Calculated properties

formula  space group  functional  calculated band-gap energy [eV]
BaBF5  Pmn21  mTASK  11.41